Calculated properties

We ran DFT (r2SCAN) on hexagonal Ta5N6(20-23) surface (P6_3/mcm) and found that its specific surface energy is 2.31 J/m2.
We ran AMSET without the carriers' screening of phonons (r2SCAN's bands fitted to HSE06's, with spin-orbit coupling) on tetragonal CdAs2 (I4_122) (temperature: 900, bands: hse06, carriers: electrons, doping: 19) and found that its fraction of electron scattering due to polar phonons in the pure crystal at 900 K is 83 %, its Fröhlich scattering rate for electrons in the pristine material at 900 K is 93.8 per ps, its electrical conductivity at an electron concentration of 10¹⁹ cm⁻³ and 900 K (AMSET) is 105 S/cm and its n-type Seebeck coefficient S (10¹⁹ cm⁻³, 900 K, AMSET) is -328 μV K⁻¹.
When monoclinic Mn6PbBa7O20 (Cm) is calculated with DFT (r2SCAN), the mean atomic volume is 13.9 Å³ per atom.
We ran r2SCAN+rVV10 on monoclinic RuN3Cl2(6 0 -5) surface (C2/m) and found that its specific surface energy is 0.09 J/m2.